Calculated properties

Mo1 S1 Se1, atomically thin sheet, under an in-plane biaxial strain of -1%
functional: DFT-PBEsol
energy difference ΔE with respect to the unstrained lattice: 3.301 meV atom⁻¹
avg. in-plane σ2D (tension > 0): -1.646 N/m

cubic NaTaO3, shear strain of +3% between the [110] and [001] directions
functional: DFT (LDA)
energy difference ΔE with respect to the unstrained lattice: 2.672 meV atom⁻¹
shear stress σs: 2.355 GPa